Relaxed structures from a DFT study of interstitial Ti at the perfect screw dislocation in Ge (Fd-3m)

They can include metastable forms and reference structures, such as a clean host or a free molecule. Learned potentials proposed many of the starting structures, and made any amorphous part.

The defect in the dipole's cell (Ge576Ti, charge +2), relaxed in r2SCAN:
577
Lattice="21.2816 -19.7002 2.0054 20.7081 19.7002 -2.014 0 0 16.0607" pbc="T T T"
Ge 30.168 10.265 -0.957
Ge 13.859 9.393 -0.82
Ge 27.82 7.061 -0.723
Ge 27.829 9.505 -0.741
Ge 16.183 10.208 -0.649
Ge 23.174 10.282 -0.571
Ge 16.185 12.664 -0.649
Ge 25.485 13.587 -0.606
Ge 18.55 6.15 -0.519
Ge 25.517 6.201 -0.537
Ge 20.868 6.983 -0.489
Ge 20.853 9.447 -0.547
Ge 23.163 12.748 -0.525
Ge 18.497 13.509 -0.514
Ge 18.585 3.687 -0.355
Ge 25.531 3.74 -0.381
Ge 18.481 15.969 -0.376
Ge 20.786 16.82 -0.329
Ge 14.187 -0.471 0.045
Ge 27.829 -0.396 0.041
Ge 16.447 0.38 -0.04
Ge 23.253 0.435 -0.046
Ge 40.851 0.411 0.01
Ge 20.733 19.275 -0.037
Ge 34.005 0.386 0.055
Ge 5.84 0.466 0.091
Ge 25.737 -3.667 0.387
Ge 14.111 -2.935 0.38
Ge 5.719 2.916 0.384
Ge 28.053 -2.829 0.516
Ge 29.978 0.631 0.482
Ge 36.095 3.653 0.474
Ge 8.049 3.668 0.627
Ge 11.831 -3.872 0.679
Ge 33.778 2.809 0.675
Ge 8.045 6.147 0.721
Ge 30.465 -6.97 0.813
Ge 11.824 -6.291 0.769
Ge 31.344 7.001 0.972
Ge 10.357 9.41 0.964
Ge 31.355 9.455 1.008
Ge 9.468 -6.977 1.11
Ge 32.8 -6.21 1.111
Ge 32.826 -3.755 1.134
Ge 10.359 6.946 1.063
Ge 12.697 10.168 1.167
Ge 15.045 6.114 1.348
Ge 28.988 6.305 1.268
Ge 26.67 10.303 1.313
Ge 7.062 -2.782 1.448
Ge 12.749 2.803 1.39
Ge 28.982 3.888 1.376
Ge 17.355 9.41 1.392
Ge 24.346 9.476 1.43
Ge 26.669 12.769 1.362
Ge 15.025 13.432 1.357
Ge 35.138 -2.94 1.485
Ge 15.067 3.65 1.526
Ge 22.038 6.173 1.536
Ge 17.365 6.948 1.462
Ge 24.355 7.012 1.479
Ge 19.674 10.243 1.459
Ge 19.662 12.704 1.498
Ge 21.977 13.542 1.505
Ge 4.745 -3.643 1.565
Ge 26.71 2.921 1.629
Ge 10.753 -0.565 1.682
Ge 19.757 2.866 1.697
Ge 22.066 3.71 1.691
Ge 21.945 16.002 1.659
Ge 35.173 -0.504 1.932
Ge 17.529 -0.448 2.037
Ge 24.363 -0.397 2.011
Ge 2.301 0.433 2.001
Ge 12.97 0.375 1.962
Ge 19.826 0.408 1.99
Ge 37.434 0.38 2.027
Ge 26.621 0.451 1.96
Ge 6.97 -0.346 2.126
Ge 20.06 -16.835 2.309
Ge 22.36 -15.984 2.318
Ge 22.23 -3.699 2.295
Ge 17.589 -2.909 2.28
Ge 24.533 -2.848 2.332
Ge 19.953 -6.998 2.446
Ge 22.266 -6.159 2.445
Ge 15.282 -3.751 2.391
Ge 37.29 2.824 2.41
Ge 4.546 3.733 2.397
Ge 22.33 -13.525 2.455
Ge 17.669 -12.756 2.515
Ge 24.642 -12.688 2.517
Ge 24.636 -10.227 2.544
Ge 19.97 -9.459 2.5
Ge 15.298 -6.209 2.542
Ge 15.349 -13.586 2.63
Ge 17.653 -10.295 2.557
Ge 26.949 -6.931 2.591
Ge 29.291 -3.666 2.614
Ge 10.622 -2.89 2.626
Ge 26.95 -9.388 2.668
Ge 12.985 -9.489 2.778
Ge 12.985 -7.04 2.766
Ge 29.283 -6.138 2.757
Ge 9.198 3.005 2.761
Ge 32.563 3.659 2.8
Ge 32.552 6.123 2.889
Ge 30.018 0.662 2.992
Ge 33.991 -7.09 3.125
Ge 31.639 -2.963 3.105
Ge 9.099 0.597 3.054
Ge 11.545 6.112 3.144
Ge 30.183 10.252 3.081
Ge 8.299 -6.134 3.192
Ge 13.87 9.372 3.227
Ge 8.313 -3.656 3.3
Ge 30.203 3.053 3.307
Ge 11.549 3.642 3.304
Ge 13.873 6.916 3.322
Ge 27.846 7.03 3.339
Ge 27.841 9.489 3.303
Ge 16.185 10.211 3.388
Ge 23.166 10.276 3.448
Ge 16.179 12.671 3.407
Ge 25.479 13.577 3.407
Ge 36.321 -3.828 3.451
Ge 18.538 6.139 3.504
Ge 25.527 6.2 3.487
Ge 20.857 6.976 3.529
Ge 20.847 9.438 3.473
Ge 23.16 12.739 3.493
Ge 18.492 13.512 3.516
Ge 3.541 -2.843 3.634
Ge 16.256 2.828 3.604
Ge 25.554 3.738 3.635
Ge 38.602 -2.925 3.662
Ge 23.243 2.894 3.722
Ge 18.57 3.675 3.665
Ge 18.463 15.972 3.67
Ge 20.769 16.822 3.703
Ge 31.814 -0.64 3.925
Ge 27.942 -0.342 3.926
Ge 34.019 0.371 3.919
Ge 38.586 -0.47 3.992
Ge 3.375 -0.398 4.008
Ge 20.998 -0.418 4.025
Ge 16.304 0.377 3.992
Ge 23.28 0.437 4.009
Ge 40.87 0.392 4.024
Ge 20.688 19.273 4.036
Ge 13.985 -0.485 4.102
Ge 5.633 0.453 4.078
Ge 23.525 -16.813 4.301
Ge 18.757 -3.73 4.303
Ge 21.061 -2.878 4.273
Ge 18.886 -16.026 4.356
Ge 18.786 -6.191 4.449
Ge 25.739 -3.649 4.39
Ge 14.108 -2.936 4.397
Ge 5.711 2.917 4.403
Ge 18.845 -13.566 4.499
Ge 25.808 -13.51 4.527
Ge 21.158 -12.723 4.474
Ge 21.143 -10.26 4.509
Ge 23.46 -9.423 4.537
Ge 16.473 -7.028 4.536
Ge 23.448 -6.958 4.475
Ge 28.057 -2.798 4.487
Ge 36.096 3.625 4.484
Ge 16.482 -9.489 4.582
Ge 25.766 -6.12 4.555
Ge 14.173 -12.782 4.686
Ge 28.127 -12.697 4.686
Ge 14.167 -10.327 4.734
Ge 28.122 -10.242 4.689
Ge 11.775 -3.686 4.658
Ge 33.794 2.755 4.668
Ge 7.989 3.856 4.683
Ge 30.451 -7.011 4.823
Ge 11.779 -6.166 4.774
Ge 7.998 6.275 4.753
Ge 30.451 -9.466 4.92
Ge 31.392 6.89 4.997
Ge 10.356 9.422 4.983
Ge 31.372 9.378 5.027
Ge 9.467 -6.975 5.146
Ge 32.811 -6.338 5.099
Ge 32.822 -3.926 5.081
Ge 10.351 6.964 5.075
Ge 12.695 10.178 5.199
Ge 29.046 6.16 5.3
Ge 26.659 10.307 5.329
Ge 35.127 -3.068 5.431
Ge 7.072 -2.816 5.43
Ge 12.759 2.763 5.443
Ge 29.078 3.692 5.433
Ge 15.043 6.099 5.385
Ge 17.354 9.41 5.422
Ge 24.342 9.469 5.446
Ge 26.656 12.767 5.382
Ge 14.995 13.484 5.398
Ge 17.362 6.944 5.489
Ge 24.35 7.005 5.494
Ge 19.676 10.242 5.479
Ge 19.668 12.705 5.518
Ge 21.985 13.548 5.522
Ge 4.754 -3.66 5.573
Ge 26.743 2.913 5.646
Ge 15.074 3.629 5.559
Ge 22.033 6.17 5.55
Ge 35.225 -0.637 5.734
Ge 9.068 0.554 5.697
Ge 19.754 2.861 5.709
Ge 22.063 3.708 5.701
Ge 21.959 16.011 5.673
Ge 17.538 -0.454 6.004
Ge 6.856 -0.387 5.992
Ge 24.507 -0.389 6.019
Ge 37.426 0.335 6.048
Ge 19.825 0.402 5.982
Ge 26.826 0.461 5.958
Ge 12.847 0.328 6.131
Ge 2.28 0.429 6.082
Ge 20.05 -16.854 6.33
Ge 22.352 -16.004 6.333
Ge 22.24 -3.692 6.308
Ge 17.584 -2.912 6.288
Ge 24.548 -2.845 6.345
Ge 15.278 -3.761 6.411
Ge 31.561 -0.756 6.377
Ge 37.259 2.786 6.434
Ge 4.538 3.733 6.412
Ge 22.326 -13.543 6.471
Ge 17.662 -12.767 6.532
Ge 24.638 -12.706 6.533
Ge 19.968 -9.462 6.519
Ge 19.956 -6.998 6.465
Ge 15.297 -6.221 6.549
Ge 22.27 -6.156 6.462
Ge 17.651 -10.303 6.575
Ge 24.623 -10.248 6.558
Ge 26.925 -6.982 6.596
Ge 29.217 -3.73 6.586
Ge 9.201 2.881 6.63
Ge 15.346 -13.61 6.65
Ge 26.945 -9.442 6.675
Ge 12.975 -7.04 6.731
Ge 12.981 -9.502 6.761
Ge 29.244 -6.186 6.759
Ge 10.623 -3.019 6.789
Ge 32.646 3.444 6.928
Ge 32.579 5.982 6.937
Ge 31.571 -3.121 6.978
Ge 10.72 -0.609 7.071
Ge 30.175 10.242 7.066
Ge 33.979 -7.083 7.164
Ge 8.275 -6.127 7.211
Ge 11.526 6.118 7.154
Ge 8.273 -3.656 7.346
Ge 11.511 3.644 7.29
Ge 13.86 6.923 7.343
Ge 27.847 7.011 7.309
Ge 13.859 9.388 7.256
Ge 27.842 9.468 7.291
Ge 30.271 2.792 7.402
Ge 16.176 10.229 7.408
Ge 16.168 12.698 7.422
Ge 25.485 13.59 7.429
Ge 36.24 -3.757 7.517
Ge 33.642 -0.279 7.529
Ge 18.55 6.144 7.523
Ge 25.529 6.185 7.492
Ge 20.866 6.981 7.547
Ge 20.855 9.444 7.491
Ge 23.173 10.282 7.464
Ge 23.166 12.747 7.51
Ge 18.491 13.519 7.525
Ge 3.564 -2.839 7.64
Ge 16.279 2.827 7.631
Ge 25.554 3.722 7.641
Ge 38.548 -2.905 7.692
Ge 23.242 2.886 7.725
Ge 18.584 3.682 7.683
Ge 18.461 15.979 7.666
Ge 20.771 16.825 7.707
Ge 3.523 -0.391 8.028
Ge 20.997 -0.422 8.024
Ge 27.924 -0.419 8.047
Ge 16.443 0.38 7.997
Ge 23.308 0.426 7.989
Ge 30.216 0.374 8.023
Ge 20.702 19.282 7.993
Ge 14.186 -0.473 8.08
Ge 38.442 -0.459 8.106
Ge 40.75 0.386 8.066
Ge 5.84 0.472 8.126
Ge 23.513 -16.812 8.331
Ge 18.756 -3.728 8.316
Ge 21.065 -2.882 8.287
Ge 18.858 -16.048 8.376
Ge 25.723 -3.682 8.398
Ge 14.11 -2.938 8.413
Ge 5.719 2.923 8.415
Ge 18.834 -13.584 8.514
Ge 21.147 -12.736 8.486
Ge 21.138 -10.273 8.524
Ge 23.441 -6.972 8.491
Ge 18.778 -6.193 8.464
Ge 28.034 -2.857 8.504
Ge 36.062 3.588 8.526
Ge 25.808 -13.508 8.553
Ge 16.472 -9.502 8.599
Ge 23.454 -9.434 8.552
Ge 16.462 -7.037 8.553
Ge 25.757 -6.142 8.564
Ge 14.16 -12.798 8.703
Ge 14.145 -10.324 8.745
Ge 28.118 -10.222 8.734
Ge 11.831 -3.876 8.71
Ge 8.05 3.68 8.66
Ge 28.119 -12.672 8.753
Ge 30.44 -6.985 8.835
Ge 11.823 -6.297 8.799
Ge 8.048 6.161 8.754
Ge 30.449 -9.445 8.939
Ge 33.824 2.498 8.888
Ge 32.796 -3.804 9.047
Ge 31.368 6.935 8.964
Ge 10.358 9.442 8.998
Ge 31.36 9.407 9.016
Ge 9.47 -6.993 9.137
Ge 32.777 -6.238 9.094
Ge 10.362 6.971 9.098
Ge 12.685 10.248 9.213
Ge 34.972 -2.634 9.32
Ge 29.027 6.198 9.282
Ge 26.675 10.29 9.334
Ge 12.751 2.804 9.424
Ge 29.036 3.749 9.362
Ge 15.047 6.114 9.394
Ge 17.355 9.417 9.429
Ge 26.673 12.76 9.387
Ge 14.969 13.622 9.359
Ge 7.065 -2.774 9.477
Ge 17.364 6.952 9.498
Ge 24.36 7.003 9.502
Ge 24.351 9.468 9.456
Ge 19.675 10.248 9.491
Ge 19.663 12.709 9.527
Ge 21.978 13.546 9.534
Ge 4.751 -3.639 9.598
Ge 15.068 3.65 9.565
Ge 22.042 6.166 9.563
Ge 10.755 -0.565 9.714
Ge 19.763 2.856 9.724
Ge 26.733 2.898 9.652
Ge 22.072 3.702 9.713
Ge 21.949 16.007 9.682
Ti 34.434 -0.004 9.821
Ge 24.457 -0.403 10.043
Ge 31.717 -0.296 10.016
Ge 2.28 0.44 10.028
Ge 12.97 0.376 9.994
Ge 19.839 0.399 10.015
Ge 26.749 0.438 9.991
Ge 17.537 -0.455 10.064
Ge 37.067 0.316 10.114
Ge 6.979 -0.338 10.153
Ge 22.242 -3.699 10.328
Ge 17.591 -2.915 10.31
Ge 20.026 -16.854 10.357
Ge 22.333 -15.997 10.352
Ge 15.283 -3.758 10.42
Ge 24.554 -2.858 10.363
Ge 4.548 3.745 10.426
Ge 22.318 -13.534 10.488
Ge 17.653 -12.781 10.548
Ge 24.632 -12.692 10.548
Ge 19.963 -9.469 10.532
Ge 19.954 -7.004 10.478
Ge 22.269 -6.162 10.477
Ge 37.266 2.787 10.473
Ge 17.646 -10.314 10.589
Ge 24.631 -10.229 10.575
Ge 26.946 -6.925 10.616
Ge 15.296 -6.219 10.57
Ge 29.263 -3.641 10.593
Ge 15.336 -13.637 10.658
Ge 26.946 -9.383 10.696
Ge 10.623 -2.89 10.655
Ge 12.983 -9.509 10.8
Ge 12.983 -7.054 10.793
Ge 29.274 -6.112 10.778
Ge 31.558 -2.742 10.829
Ge 9.204 3.014 10.79
Ge 32.547 3.678 10.845
Ge 32.532 6.137 10.934
Ge 9.106 0.604 11.082
Ge 30.178 10.254 11.078
Ge 33.958 -6.98 11.162
Ge 8.298 -6.132 11.21
Ge 11.549 6.128 11.172
Ge 8.314 -3.656 11.325
Ge 11.554 3.655 11.334
Ge 27.857 6.997 11.335
Ge 13.86 9.419 11.255
Ge 27.847 9.464 11.312
Ge 36.196 -3.561 11.408
Ge 30.203 3.038 11.375
Ge 13.871 6.95 11.353
Ge 16.172 10.269 11.392
Ge 16.152 12.75 11.388
Ge 25.481 13.579 11.428
Ge 18.544 6.133 11.528
Ge 25.532 6.189 11.506
Ge 20.852 9.438 11.498
Ge 23.171 10.274 11.472
Ge 23.163 12.738 11.517
Ge 18.485 13.536 11.528
Ge 16.262 2.819 11.631
Ge 25.555 3.726 11.649
Ge 20.861 6.974 11.554
Ge 38.554 -2.865 11.672
Ge 3.544 -2.836 11.659
Ge 30.136 0.619 11.684
Ge 23.245 2.887 11.743
Ge 18.574 3.67 11.689
Ge 18.455 15.997 11.66
Ge 20.769 16.833 11.715
Ge 3.383 -0.391 12.021
Ge 21.017 -0.423 12.043
Ge 38.51 -0.406 11.966
Ge 16.305 0.371 12.016
Ge 23.308 0.429 12.019
Ge 40.822 0.418 12.037
Ge 20.706 19.287 12.018
Ge 13.986 -0.489 12.128
Ge 27.929 -0.377 12.051
Ge 5.64 0.462 12.098
Ge 23.525 -16.805 12.329
Ge 18.763 -3.732 12.333
Ge 21.069 -2.882 12.304
Ge 33.874 0.548 12.274
Ge 18.854 -16.029 12.405
Ge 25.752 -3.654 12.431
Ge 14.108 -2.939 12.425
Ge 5.718 2.927 12.428
Ge 18.837 -13.569 12.534
Ge 21.151 -12.723 12.506
Ge 21.144 -10.261 12.541
Ge 23.452 -6.957 12.509
Ge 18.787 -6.193 12.479
Ge 28.08 -2.82 12.529
Ge 36.087 3.673 12.538
Ge 25.816 -13.494 12.557
Ge 16.478 -9.492 12.61
Ge 23.461 -9.42 12.569
Ge 16.473 -7.031 12.565
Ge 25.772 -6.119 12.59
Ge 14.164 -12.791 12.711
Ge 28.136 -12.668 12.716
Ge 28.139 -10.204 12.719
Ge 11.775 -3.689 12.686
Ge 7.995 3.869 12.709
Ge 14.163 -10.335 12.761
Ge 30.465 -6.926 12.845
Ge 11.779 -6.17 12.798
Ge 33.718 2.963 12.83
Ge 8.006 6.291 12.78
Ge 30.467 -9.401 12.95
Ge 32.767 -3.545 13.022
Ge 31.346 6.975 13.002
Ge 31.351 9.435 13.042
Ge 10.363 9.455 13.004
Ge 32.774 -6.059 13.085
Ge 10.358 6.989 13.1
Ge 9.464 -6.976 13.158
Ge 12.68 10.277 13.203
Ge 29.02 6.197 13.341
Ge 26.661 10.306 13.339
Ge 31.766 0.282 13.375
Ge 15.047 6.099 13.399
Ge 17.353 9.421 13.418
Ge 26.656 12.766 13.4
Ge 15.002 13.527 13.406
Ge 7.074 -2.815 13.455
Ge 35.104 -2.813 13.504
Ge 12.763 2.763 13.468
Ge 29.02 3.734 13.464
Ge 17.363 6.951 13.5
Ge 24.352 7.005 13.513
Ge 24.345 9.469 13.469
Ge 19.676 10.248 13.498
Ge 19.665 12.713 13.529
Ge 21.985 13.55 13.543
Ge 4.756 -3.659 13.595
Ge 15.078 3.628 13.581
Ge 22.036 6.17 13.574
Ge 9.07 0.556 13.721
Ge 19.755 2.86 13.733
Ge 26.708 2.922 13.683
Ge 22.064 3.708 13.723
Ge 21.958 16.013 13.687
Ge 17.539 -0.456 14.024
Ge 6.857 -0.386 14.014
Ge 19.824 0.401 13.995
Ge 26.768 0.468 14.014
Ge 24.47 -0.391 14.066
Ge 35.189 -0.387 14.063
Ge 2.296 0.438 14.09
Ge 37.461 0.413 14.08
Ge 12.848 0.328 14.156
Ge 22.246 -3.69 14.345
Ge 17.584 -2.912 14.315
Ge 20.063 -16.831 14.357
Ge 22.364 -15.989 14.363
Ge 15.279 -3.758 14.438
Ge 24.557 -2.844 14.384
Ge 4.55 3.74 14.44
Ge 22.337 -13.527 14.499
Ge 19.972 -9.453 14.549
Ge 19.959 -6.992 14.497
Ge 22.274 -6.152 14.494
Ge 37.296 2.848 14.466
Ge 17.666 -12.748 14.565
Ge 24.65 -12.687 14.563
Ge 17.654 -10.288 14.605
Ge 24.641 -10.226 14.589
Ge 26.956 -6.94 14.636
Ge 15.298 -6.217 14.577
Ge 15.342 -13.571 14.69
Ge 26.966 -9.408 14.709
Ge 29.27 -3.644 14.663
Ge 9.201 2.882 14.655
Ge 12.978 -9.493 14.786
Ge 12.976 -7.033 14.758
Ge 29.282 -6.119 14.803
Ge 10.623 -3.019 14.817
Ge 32.493 3.713 14.92
Ge 32.513 6.171 14.969
Ge 31.633 -2.976 15.114
Ge 10.72 -0.608 15.096
Ge 33.952 -6.943 15.153
Ge 8.277 -6.129 15.233
Ge 11.527 6.118 15.173
Ge 11.512 3.644 15.312
Ge 13.859 6.926 15.346
Ge 8.272 -3.658 15.371
Ge 36.275 -3.714 15.505
Ge 30.176 2.909 15.487
Ge 31.819 -0.586 15.616
Ge 38.59 -2.894 15.702
Ge 3.564 -2.841 15.663
Ge 16.281 2.827 15.655
Ge 23.224 2.895 15.759
Ge 3.523 -0.393 16.046
Ge 20.961 -0.419 16.049
Ge 38.583 -0.447 16.041
Ge 18.752 -3.724 16.345
Ge 21.058 -2.877 16.315
Ge 23.529 -16.804 16.354
Ge 18.89 -16.007 16.401
Ge 18.852 -13.552 16.543
Ge 21.164 -12.716 16.515
Ge 23.451 -6.96 16.523
Ge 18.778 -6.186 16.494
Ge 25.817 -13.5 16.581
Ge 21.15 -10.257 16.553
Ge 16.475 -9.485 16.629
Ge 23.465 -9.421 16.582
Ge 16.463 -7.025 16.583
Ge 25.768 -6.128 16.603
Ge 14.151 -12.758 16.74
Ge 28.128 -12.664 16.783
Ge 14.146 -10.293 16.778
Ge 28.129 -10.211 16.766
Ge 30.463 -9.436 16.971
